6R-tantalum disulfide, uniaxial strain ∥ [1-100]: -1.6% by rev-vdW-DF2 => electronic density of states near the Fermi level (within about 0.2 eV) 0.567 states/eV per atom, E(ε) − E(0) 2.881 meV per atom, uniaxial stress (+ tensile, − compressive) -2.920 GPa
KCd2Hg2Sb3 (R-3m), on the lattice of KCd2Hg2As3 by r²SCAN => electronic density of states near the Fermi level (within about 0.2 eV) 0.125 states/eV per atom
RhPt3 (Pm-3m), biaxially strained by -1.2% in the (001) plane by HISS => electronic density of states near the Fermi level (within about 0.2 eV) 1.204 states/eV per atom, avg. Fermi velocity vF 4.100 10⁵ m/s, E(ε) − E(0) 3.524 meV per atom, mean biaxial stress (tension positive) -3.717 GPa
Mn3Fe2Co2 (R3m), biaxially strained by +1% in the (0001) plane, cell otherwise fixed by GGA-PBEsol => electronic density of states near the Fermi level (within about 0.2 eV) 1.521 states/eV per atom, E(ε) − E(0) 4.730 meV per atom, mean biaxial stress (tension positive) 7.296 GPa
CrCo7 (P4/mmm) by GGA-PBEsol (remark: doubtful) => electronic density of states near the Fermi level (within about 0.2 eV) 1.226 states/eV per atom, DOS spin polarization near EF -56.14 %, maximum spin magnetic moment on a single atom 1.681 Bohr magnetons
Au2GaSn2 (Cmc21), +1.2% uniaxial strain along [010] by HSE12s => electronic density of states near the Fermi level (within about 0.2 eV) 0.225 states/eV per atom, E(ε) − E(0) 0.772 meV per atom, uniaxial stress (+ tensile, − compressive) 0.914 GPa
ZrTiTa2N4 (Pmm2) by r²SCAN => electronic density of states near the Fermi level (within about 0.2 eV) 0.342 states/eV per atom
Ti2Ag3Al3 (Pmmm), constrained to the Ti2Zn3Al3 lattice by GGA-PBEsol => electronic density of states near the Fermi level (within about 0.2 eV) 0.690 states/eV per atom
TiPdNi4 (F-43m) by AM05 => electronic density of states near the Fermi level (within about 0.2 eV) 1.068 states/eV per atom
NiPtAgCuRu4 (Pmm2) by MS2 => electronic density of states near the Fermi level (within about 0.2 eV) 1.471 states/eV per atom
YVOSe2 (C2/m), FM spin arrangement by GGA-PBEsol => electronic density of states near the Fermi level (within about 0.2 eV) 0.733 states/eV per atom, DOS spin polarization near EF 96.24 %, maximum spin magnetic moment on a single atom 1.868 Bohr magnetons
AgCeCu2 (P63/mmc) by PBEsol+SOC (remark: doubtful: the average over energy may be far from the value at the Fermi level itself, and can even change the other way) => electronic density of states near the Fermi level (within about 0.2 eV) 2.082 states/eV per atom
Na2LiNiH6 (Fm-3m) by LDA => electronic density of states near the Fermi level (within about 0.2 eV) 0.253 states/eV per atom, shear modulus (VRH average) 33.04 GPa, isotropic Young's modulus in the Voigt–Reuss–Hill (VRH) scheme 79.60 GPa, single-crystal elastic constant C11 92.20 GPa, single-crystal elastic constant C12 21.23 GPa, single-crystal elastic constant C44 31.51 GPa
Cu2PbTe3 (Imm2), P = 2 GPa by WC => electronic density of states near the Fermi level (within about 0.2 eV) 0.521 states/eV per atom
Co3Ni (P63/mmc), uniaxial strain ∥ [1-100]: -2.4% by optB88-vdW => electronic density of states near the Fermi level (within about 0.2 eV) 0.676 states/eV per atom, DOS spin polarization near EF -55.12 %, maximum spin magnetic moment on a single atom 1.579 Bohr magnetons
MnFe2Si (Fm-3m), biaxially strained by -1.5% in the (001) plane by LDA => electronic density of states near the Fermi level (within about 0.2 eV) 0.914 states/eV per atom, avg. Fermi velocity vF 1.419 10⁵ m/s, DOS spin polarization near EF 93.67 %, maximum spin magnetic moment on a single atom 2.272 Bohr magnetons, E(ε) − E(0) 1.116 meV per atom, mean biaxial stress (tension positive) -1.892 GPa
YIrAl6 (P4/mmm) by r²SCAN => electronic density of states near the Fermi level (within about 0.2 eV) 0.328 states/eV per atom
RuMo3 (P21/m), P = 12 GPa by LDA => electronic density of states near the Fermi level (within about 0.2 eV) 0.945 states/eV per atom
Ag2S3 (R-3m), P = 5 GPa by HSE06+D3(BJ) => electronic density of states near the Fermi level (within about 0.2 eV) 0.266 states/eV per atom
Cu2Ge3Se5 (R-3m) by r²SCAN => electronic density of states near the Fermi level (within about 0.2 eV) 0.265 states/eV per atom
chrome carbide (Cmcm), uniaxial strain ∥ [010]: -1.2% by TPSS => electronic density of states near the Fermi level (within about 0.2 eV) 0.750 states/eV per atom
BaAgZn2 (R-3m) by LDA+SOC => electronic density of states near the Fermi level (within about 0.2 eV) 0.658 states/eV per atom, avg. Fermi velocity vF 5.205 10⁵ m/s
ZrTi3N4 (Cmmm) by GGA-PBEsol => electronic density of states near the Fermi level (within about 0.2 eV) 0.406 states/eV per atom
CsCl-type HfRu, [111] axis strained by +3%, remaining dimensions unchanged by LAK => electronic density of states near the Fermi level (within about 0.2 eV) 0.152 states/eV per atom, avg. Fermi velocity vF 7.038 10⁵ m/s, E(ε) − E(0) 14.14 meV per atom, uniaxial stress (+ tensile, − compressive) 8.576 GPa